DFT results

With DSH+SOC, we obtain for Cs2SnCl3Br [#107] a calculated lowest direct band-gap energy E_dir of 2.630 eV.